Computed values

| Crystal | System | Theory | Remark | Result |
|---|---|---|---|---|
| vacuum-separated HfO2 (110) slab containing 8 cation planes and constructed from the non-centrosymmetric orthorhombic structure (space group Pca2_1) | polar along c, each face carrying 1 × 2 F in place of 1 O per 36 Å² | r2SCAN+rVV10 | not checked against measurements | average bond length d of surface F atoms with 1 cation neighbor 1.91 Å; avg. Bader charge of surface F (1-fold cation-coordinated) -0.70 e; average metal–fluorine bond distance for surface F bonded to 2 cations 2.17 Å; ⟨q_Bader⟩ of surface F_2c -0.77 e; average metal–oxygen bond distance for surface O bonded to 3 cations 2.09 Å; ⟨q_Bader⟩ of surface O_3c -1.29 e |
| vacuum-separated ZrO2 (111) slab containing 5 cation planes and constructed from the non-centrosymmetric orthorhombic structure (space group Pca2_1) | top and bottom surfaces each with 4 adsorbed HF per 46 Å² cell, polar direction c | r2SCAN+rVV10 | not checked against measurements | mean bond length of F bound to 1 cation (at the polarization's positive face) 1.98 Å; mean Bader charge of F bound to 1 cation (at the polarization's positive face) -0.74 e; mean cation–F bond length for 2-coordinate F on the positively polarized surface 2.28 Å; mean Bader charge of 2-coordinate fluorine at the positively polarised face -0.79 e; mean cation–F bond length for 3-coordinate F on the positively polarized surface 2.29 Å; mean Bader charge of 3-coordinate fluorine at the positively polarised face -0.82 e |